Formula; Space group; Functional; Result
Ta4W3Mn; P4/mmm; r²SCAN; "volume-normalised absorption cross-section of a small spherical particle in water over 400–700 nm 13 μm²/μm³; volume-normalised absorption cross-section of a small spherical particle in water over 700–1350 nm 4.7 μm²/μm³"
Pt5CdAs; P4/mmm; r²SCAN; bulk modulus K 205 GPa
Mn(NH3)2I2; C2/m; r²SCAN+U+rVV10; "hole mass 2° off the ab-plane normal 1.2 m0; hole effective mass along b 2.3 m0; hole effective mass m_h* at 2° from [100] 5.8 m0"
Na3Ni3AsO8; P-1; r²SCAN+U; total magnetic moment per atom 0.27 μ_B/atom
Hf6RhIn2; P-62m; r²SCAN; N(E_F) with SOC 0.94 per eV per atom
Sr2Zn4GaSi3; P-4m2; r²SCAN; "ε_2^inter(3 eV) 24; ε_2^inter(5 eV) 6.9"
NaAlOS; Pmc21; HSE06; "calculated minimum direct band gap 5.14 eV; calculated E_g (with SOC) 4.72 eV"
C11H18O3S2; C2; r²SCAN+rVV10; formation enthalpy -0.23 eV per atom
MgMnIr2; P4/mmm; r²SCAN; calculated energy band gap 0.00 eV
CuRuF5; Imm2; r²SCAN; "volume dependence of the magnetic moment, ∂ln m/∂ln V 0.01; inverse volume compressibility 61.8 GPa"
CuZnP; C2; r²SCAN; "average net Bader charge per Cu atom 0.28 e; average net Bader charge per Zn atom 0.68 e; average net Bader charge per P atom -0.96 e"
LiTi3N4; Cmmm; r²SCAN; "perceptual lightness L* 66; CIE a* -3; b* coordinate in CIELAB colour space -5; C* (CIELAB color) 6"
Y5CN4; R-3m; r²SCAN; "Y–N nearest-neighbor distance 2.45 Å; Y–C nearest-neighbor distance 2.54 Å"
Ca(OH)F; Pmn21; r²SCAN; formation enthalpy -2.84 eV per atom
Sr2Ga2Al; C2/m; r²SCAN; "perceptual lightness L* 78; CIE a* -1; b* coordinate in CIELAB colour space -3; C* (CIELAB color) 3"
Tl4La3PuS8; R-3m; r²SCAN+rVV10; "density of states effective mass for electrons 10 m0; effective DOS N_c (T = 300 K) 8e+20 per cm³; gap to the next-higher conduction band in the same spin channel 0.05 eV; m_dh* 13 m0; valence band effective density of states N_v at room temperature 1.1e+21 per cm³; energy offset ΔE to the next same-spin valence band 0.11 eV"